{"formula": "AlFe₁₄Ti", "sg": "Cmmm, No. 65", "xc": "r²SCAN", "crystal density [g/cm3]": 7.40, "energy relative to the most stable decomposition products [meV per atom]": 16, "E_coh [eV/atom]": 4.68, "D(EF) [per eV per atom]": 0.53}
{"formula": "Rh₃Si₅", "sg": "P2₁/c, No. 14", "xc": "r²SCAN", "V/N [A^3/atom]": 14.6}
{"formula": "Al₂ZnGeN₄", "sg": "I-42m, No. 121", "xc": "G0W0 with spin-orbit coupling", "computed VBM–CBM gap [eV]": 4.65}
{"formula": "Pb₄As₃", "sg": "R-3m, No. 166", "xc": "rev-vdW-DF2", "total magnetic moment per atom [Bohr magnetons per atom]": 0.00}